We ran HSE06 on the complex formed by a Mo atom occupying an In lattice site and a F interstitial (Mo_In–Fᵢ) in bixbyite In₂O₃ (charge +1, spin 1/2, on the In site with 6 O at a mean 2.19 Å, about C1 symmetry, nucleus: In with 6 O at 2.11 to 2.27 Å, 3.39 Å from the atom with the most spin) and found that its ¹¹⁵In nuclear quadrupole coupling constant is 122 MHz, its η_EFG is 0.78, its N↑ − N↓ in the atom's Voronoi cell is 0.005 electrons, its integrated s spin density inside the atomic PAW sphere is 0.004 electrons and its p-projected spin magnetization within the atom's PAW sphere is 0.003 electrons.